We ran r2SCAN on BaPbTi2O6 in Amm2 and found that its bulk modulus K is 89 GPa. We ran r2SCAN+rVV10 on CuNbO₃ in C2/m and found that its bulk modulus K is 53 GPa. When Cu₈Ga in I4/mmm is calculated with r2SCAN, the bulk modulus K is 157 GPa. We ran r2SCAN+U on Mg₂V₃O₈ in P6₃mc and found that its bulk modulus K is 152 GPa. When SrHf₄N₆ in Cmcm is calculated with r2SCAN, the bulk modulus K is 196 GPa. We ran r2SCAN on PaPt₂Al in P6₃/mmc and found that its bulk modulus K is 180 GPa. When Cu₆VWSe₈ in F4̄3m is calculated with r2SCAN+rVV10, the bulk modulus K is 41 GPa. When La₂O(CN₂)₂ in C2/c is calculated with r2SCAN+rVV10, the bulk modulus K is 103 GPa. When Hf₂Zr₈ZnSb₅ in I422 is calculated with r2SCAN, the bulk modulus K is 121 GPa. We ran r2SCAN on Al₂SiTe in C2/m and found that its bulk modulus K is 28 GPa. When Ti6CN in P-31c is calculated with r2SCAN, the bulk modulus K is 159 GPa. When LiScCuAl in F4̄3m is calculated with r2SCAN, the bulk modulus K is 86 GPa. When MnCo₂Ni₈ in C2/m is calculated with r2SCAN, the bulk modulus K is 206 GPa. We ran r2SCAN on SrMg₁₁Pt in C2/m and found that its bulk modulus K is 43 GPa. We ran r2SCAN+rVV10 on Y₅In₂O₂ in Imma and found that its bulk modulus K is 76 GPa. We ran r2SCAN+rVV10 on Te₃Se in C2/m and found that its bulk modulus K is 51 GPa. We ran r2SCAN on Ti₆Fe₇Al₁₆ in Fm3̄m and found that its bulk modulus K is 122 GPa. When La2Pt2O7 in Fd-3m is calculated with r2SCAN, the bulk modulus K is 192 GPa. We ran r2SCAN on orthorhombic PdSe₂ and found that its bulk modulus K is 34 GPa. We ran r2SCAN on SrAg₂Au₄ in I4/mmm and found that its bulk modulus K is 94 GPa. When Bi₂CdO₄ in P1̄ is calculated with r2SCAN, the bulk modulus K is 33 GPa. When ErAgPb in P-62m is calculated with r2SCAN, the bulk modulus K is 76 GPa. When Hf₃ZnC₂ in P6₃/mmc is calculated with r2SCAN+rVV10, the bulk modulus K is 158 GPa. We ran r2SCAN on Y₄Rh₇Sb₆ in Im3̄m and found that its bulk modulus K is 131 GPa. When Zr₈C₄N₃ in C2/m is calculated with PBEsol, the bulk modulus K is 226 GPa. We ran r2SCAN+rVV10 on Rb₂SiF₆ in Fm3̄m and found that its bulk modulus K is 26 GPa. We ran r2SCAN on TbPt₇Ge₂ in I4/mmm and found that its bulk modulus K is 190 GPa. We ran r2SCAN+D4 on ScSbS3 in P21/m and found that its bulk modulus K is 34 GPa. We ran r2SCAN+rVV10 on MgCd₄Te₅ in I4̄m2 and found that its bulk modulus K is 42 GPa. When BaCaPrBiO6 in P-1 is calculated with r2SCAN+rVV10, the bulk modulus K is 123 GPa. We ran r2SCAN on monoclinic NiP₂ in C2/c and found that its bulk modulus K is 120 GPa. We ran r2SCAN on fergusonite LaNbO₄ in C2/c and found that its bulk modulus K is 103 GPa. When LaNbO4 (C2/c) is measured, the bulk modulus is 111 GPa.